DFT (PBEsol) gives MgNi3Pd4 in P4/mmm a formation energy of -0.20 eV per atom.